First-principles data

Task: estimate the r2SCAN meta-GGA result for LaAlH6 (No. 166).
Answer: Al quadrupolar coupling magnitude 6.93 MHz, highest nuclear quadrupole resonance frequency of aluminum 2.08 MHz, EFG Vzz (H) 0.69 ×10²¹ V/m², asymmetry parameter of the electric field gradient at H 0.67, H quadrupolar coupling magnitude 0.048 MHz and highest nuclear quadrupole resonance frequency of hydrogen 0.044 MHz

Task: estimate the r2SCAN+U result for Mg2NiO3 (No. 12).
Answer: DOS effective mass md* of the conduction band 12 m_e, CB effective density of states at 300 K 1.1e+21 cm^-3, gap to the next-higher conduction band in the same spin channel 0.00 eV, effective mass of holes 5.2 m_e, valence band DOS mass 8.7 m_e and effective valence band density of states (300 K) 6.5e+20 cm^-3

Q: What does r2SCAN+rVV10 give for Sr2Sb3 (P21/c)?
A: The calculated direct band gap is 0.49 eV and the calculated E_gap with SO coupling is 0.31 eV.

Task: estimate the r2SCAN+rVV10 result for Ca3SnBr8 (R-3m).
Answer: effective mass of electrons in the (001) plane 0.34 m_e

Q: What does r2SCAN meta-GGA give for Ba2Pt4Ge3Bi (No. 115)?
A: The worst-axis ρ0λ is 48.6 ×10⁻¹⁶ Ω m².

Task: estimate the r2SCAN+rVV10 result for RbNa2PuBr6 (No. 146).
Answer: volume 33.6 Å3/atom

Q: What does r2SCAN+rVV10 give for Na2CdGe2Se6 (Cc)?
A: The effective hole mass along a direction tilted 2° from the c axis is 0.84 m_e, the hole mass along the b-axis is 1.2 m_e and the hole effective mass mh* at 2° from the (100) normal is 3.0 m_e.

Task: estimate the r2SCAN+rVV10 result for AgTeI3 (No. 1).
Answer: volume 38.5 Å3/atom